Calculated properties

(010)-oriented Sn2BaO3 surface [#15], 2 Sn termination above 2 O, from the bulk band edges; DFT-r2SCAN; ionization energy 3.81 eV
α-quartz SiO2, Ge replacing Si paired with Ge replacing Si; DFT-r2SCAN (remark: Ge_Si–Ge_Si(-2) has rearranged away from the named sites; some electrons of Ge_Si–Ge_Si(-2) may be the host's own; the host may rearrange around Ge_Si–Ge_Si(-2)); metastable (-2/-1) thermodynamic transition level above the valence band edge 6.13 eV
15R-SiC [R3m], P on Si's site, site 3a at 0 0 0.27; DFT-HSE06; (0/+1) thermodynamic transition level above the valence band edge 2.81 eV; (0/+1) thermodynamic transition level below the conduction band edge 0.05 eV [measured: SiC (4H, P63mc): defect level below the conduction band 93 meV, or 0.093 eV (for P, 300 K, donor, cubic site); SiC (6H, P63mc): defect level below the conduction band 80 meV (for P, donor, hexagonal Si site)]
Ga3Ni2Dy [#191], Te as a dilute alloying solute; DFT-r2SCAN (remark: it replaces Dy); solution energy E_sol at solute saturation 2.29 eV; solute relaxation volume 0.0 Å³ per solute atom
ScY3O6 [#36], native Sc interstitial, in the growth environment that most promotes this defect; r2SCAN with HSE06 band edges (remark: further charges may be stable); formation energy in the +3 charge state with the Fermi level at the valence band maximum -9.30 eV; formation energy in the +2 charge state with the Fermi level at the valence band maximum -5.64 eV; formation energy in the +1 charge state with the Fermi level at the valence band maximum -1.14 eV
TaBi3O7 [#2], Mn replacing Ta, 1b lattice site, (x, y, z) = (0, 0, 0.5), growth limit where this defect forms most easily; r2SCAN with HSE06 band edges (remark: further charges may be stable); formation energy in the -1 charge state with the Fermi level at the valence band maximum 1.88 eV; formation energy in the -2 charge state with the Fermi level at the valence band maximum 3.82 eV; formation energy in the -3 charge state with the Fermi level at the valence band maximum 6.51 eV; formation energy in the -4 charge state with the Fermi level at the valence band maximum 10.25 eV
Y2OS2 [P21/c], interstitial O; r2SCAN with HSE06 band edges; zero-phonon line energy E_ZPL for capture of an electron by the defect with charge +2 3.04 eV; lattice relaxation energy for electron capture by the +2 charge state 1.86 eV; ⟨ħω⟩ (e⁻ capture, initial q = +2) 37 meV; HR factor S, lower limit (e⁻ capture, charge state +2) 50.5; classical energy barrier to non-radiative electron capture by the defect in charge state +2 0.19 eV; photoluminescence peak energy for radiative recombination of a conduction-band electron with the defect in charge state +2 1.18 eV
(10-10)-oriented AuLa3SiS7 surface [#173], S termination above S and La, from the bulk band edges; DFT-HSE06; CBM depth below vacuum 3.50 eV